With r²SCAN, we obtain for InMnY (C2/m, monoclinic) a Mn-site bond length averaged over the 9 nearest neighbours of 2.720 Å.